Simulation summary

DFT-r2SCAN predicts that a neutral La-on-Ba antisite in Ba3MgLa3Se8 (R-3m) (30-atom cell) has a mean outward relaxation of the nearest neighbours around the defect of -0.143 Å and a displacement d_max of the most displaced host atom of 0.174 Å.